Simulation summary

Compound & Space group & System & Theory & Remark & Result \\
\hline
hexagonal La2O3 & P-3m1 & Zr on La's site next to interstitial O, charge 0, spin 1/2, about Cs symmetry, nucleus: Zr with 5 O at 2.01 to 2.13 Å, part of the defect, 3.33 Å from the atom with the most spin & DFT-HSE06 & this charge is never the stable one; the isotropic part lacks core polarization & axial hyperfine parameter b of ⁹¹Zr (defined by A∥ = a + 2b) -2.24 MHz \\
cubic boron monoarsenide & - & H interstitial, -1 charge state, C_3v configuration & PBEsol at r2SCAN's lattice & - & defect bond length d_H-B from a single-k-point calculation in the 64-site supercell 1.238 angstrom \\
CoSi (cobalt monosilicide) & P2$_1$3 & V_Si–H complex, nearest neighbors of H: 3 Co & DFT-r2SCAN & not checked against measurements & interstitial H–vacancy binding energy without zero-point correction (positive = attractive) 1.39 eV; interstitial H–vacancy binding energy including zero-point energy (positive = attractive) 1.41 eV \\
baddeleyite-type hafnium dioxide & - & S on the O site adjacent to a H interstitial, 3-coordinate O site, mean O–Hf bond length 2.08 Å, spin-only moments 1 μB (charge 0) and 0 μB (charge -1) & DFT-HSE06 & one charge is never the lowest (negative U); such barriers missed their lab check, and real ones can be far lower & classical barrier to electron trapping by the defect in charge state 0, from configuration-coordinate curves 0.14 eV; Marcus barrier for conduction-band electron capture by the 0 charge state 0.22 eV \\